DFT results

gaseous PtBr(CO), name: bromo(carbonyl)platinum by binary-encounter-Bethe (BEB) theory on Hartree-Fock orbitals with an ωB97M-V threshold (remark: not checked against measurements; Hartree-Fock's electronic state may differ from DFT's) -> total EI cross section (70 eV) 12.2 Å², total EI cross section (100 eV) 11.8 Å², total EI cross section (200 eV) 9.52 Å², total EI cross section (500 eV) 5.69 Å², total EI cross section (1000 eV) 3.48 Å²